DFT results

At the HSE06 level, Hf5Ti2C3N4 (R3m) shows an electronic density of states near the Fermi level (within about 0.4 eV) of 0.216 states/eV per atom. According to WC, intermetallic Ni3Pt3Al2 (Fmmm) (remark: doubtful: it includes the strain energy of another functional's geometry) has a mixing enthalpy with respect to Pm-3m Ni3Al and Pm-3m Pt3Al of -37.69 meV/atom.